Calculations on Sc2Co3Sn (P63/mmc) with r²SCAN yield a unscreened plasma energy of free electrons of 2.70 eV, a least unscreened plasma energy over polarisations of 2.21 eV, a lowest plasmon of 15.44 eV, a plasmonic quality −ε1/ε2 at 633 nm of 0.12, a sunlight absorbed by an opaque piece of 42 % and a daylight through a 10 nm film of 24 %.
With r²SCAN, we obtain for Hf3Zr2Fe2 (#12) a nearest neighbours (Hf–Fe) of 2.58 Å and a nearest neighbours (Zr–Fe) of 2.60 Å.
With r²SCAN, we obtain for Li4Np3TiS8 (#166) a magnetisation of 0.47 T and a spin polarisation at Fermi level of 100 %.
Calculations on Na2Pt(SeO3)2 (#12) with r²SCAN yield a calculated least direct gap of 2.15 eV and a calculated band gap with spin-orbit coupling of 2.03 eV.
With r²SCAN, we obtain for Li2Sc(HPO4)(PO4) (#4) a field gradient Vzz (Sc) of -1.97 ×10²¹ V/m², a field gradient's asymmetry (Sc) of 0.97, a quadrupole coupling size (Sc) of 10.5 MHz, a highest NQR line (Sc) of 2.02 MHz, a field gradient Vzz (H) of 1.72 ×10²¹ V/m² and a field gradient's asymmetry (H) of 0.17.
With r2SCAN+rVV10, we obtain for Ba2TeS4 (#11) a nearest neighbours (Te–S) of 2.35 Å and a nearest neighbours (Ba–S) of 3.12 Å.
Calculations on Y2Ti3Ge4 (#14) with r²SCAN yield a nearest neighbours (Ti–Ge) of 2.59 Å and a nearest neighbours (Y–Ge) of 2.86 Å.
With r²SCAN, we obtain for SrYGe3 (#63) a unscreened plasma energy of free electrons of 2.94 eV, a least unscreened plasma energy over polarisations of 2.10 eV, a lowest plasmon of 13.82 eV, a sunlight absorbed by an opaque piece of 51 %, a daylight through a 10 nm film of 35 % and a width of hyperbolic range of 0.00 eV.
With r2SCAN+rVV10 shifted to the HSE06 gap, we obtain for CH3O3PSn (#14) an onset of direct absorption at 1 per μm of 5.43 eV, a calculated onset above band gap of 0.53 eV, an onset of direct absorption at 10 per μm of 5.58 eV, a direct absorption at 589 nm of 0.00 per μm and an efficiency of an ideal solar cell 0.5 μm thick by direct absorption of 0.0 %.
Calculations on Nb8PdGe2Sb4 (#121) with r²SCAN yield a resistivity times mean free path along worst axis of 23.5 ×10⁻¹⁶ Ω m².
With r²SCAN, we obtain for Nb2FeRh9 (#123) a net moment of 0.33 μB per atom.
With r²SCAN, we obtain for YFe2B6 (#71) an electrons per atom (filled shells, Y 4d) of 2.0, a band centre from the Fermi level (filled shells, Y 4d) of -4.28 eV, an electrons per atom (filled shells, Fe 3d) of 6.7, a band centre from the Fermi level (filled shells, Fe 3d) of -3.08 eV, an electrons per atom (filled shells, B 2p) of 2.6 and a band centre from the Fermi level (filled shells, B 2p) of -5.48 eV.
With r²SCAN, we obtain for Ca3Mg2Au2P4 (P-3m1) a sunlight absorbed by an opaque piece of 67 %, a daylight through a 10 nm film of 40 %, a width of hyperbolic range of 0.00 eV and a mean interband ε2 from 800 to 2500 nm of 4.0.
With r²SCAN, we obtain for NiAs-type CrSb a largest spin moment within a sphere of 3.24 μB, a mean spin splitting in the top 1 eV of filled states of 0.337 eV, a mean spin splitting in the bottom 1 eV of empty states of 0.25 eV, a largest spin polarisation of a current of 0.0 % and a best other order less best altermagnet of 80 meV per magnetic atom. Experimentally, it has an ordered moment of 2.7 μB (B8_1 (NiAs type), for Cr, given as 2S, below Neel point, neutron diffraction).
Calculations on SeS (#1) with HSE06 yield a calculated band gap of 2.22 eV.
With r²SCAN, we obtain for TiRh5Zn2 (#139) a colour CIELAB (L*) of 85, a colour CIELAB (a*) of 0.00, a colour CIELAB (b*) of -1 and a colour CIELAB (C*) of 1.